Computed values

PBEsol+D3 gives Rb3Li3ZnCd2S6 (space group F222) (remark: doubtful: it includes the strain energy of another functional's geometry) a mixing enthalpy with respect to I-4m2 RbLiCdS2 and I-4m2 RbLiZnS2 of -0.772 meV/atom.